Computed values

According to rev-vdW-DF2//r2SCAN+rVV10, the etch step (*O)3SiF + HF(g) + H2O(g) → (*O)2SiF2 + *OH + H2O(g) (HF breaking the Si-O back bond, with H2O as the proton's relay) on SiO2(101) (α-cristobalite, 4.9 F/nm²) (A_cell = 1.63 nm²) (remark: not checked against measurements; a better way to the gas may need less) has a desorption energy E_des of the volatile product of 0.59 eV.
At the rev-vdW-DF2//r2SCAN+rVV10 level, the etch step (*Si)2(*SiF)Si• + Br2(g) → (*Si)2(*SiF)SiBr + Br(g) (the dangling bond taking Br from Br2) on dimerized Si(100)-(2×1) with one terminal Si-F bond per dimer atom (A_cell = 1.18 nm²) (remark: not checked against measurements; other bonds change too) shows a desorption energy E_des of the volatile product of 1.70 eV.
At the RPBE//r2SCAN+rVV10 level, the reaction PH3(g) + Cl* → PH2* + HCl(g) (exchange with a surface group; the two bonds swap partners) at a surface Ge atom next to Si on Si(001)-(2×1):Cl (in-plane supercell area 2.36 nm²) (remark: not checked against measurements; includes a rearrangement after desorption) shows an energy of desorption of the gaseous product of -1.05 eV.